| crystal | space group | functional | E_form [eV/atom] |
|---|---|---|---|
| Sc3CuN | Imma | r2SCAN | -1.00 |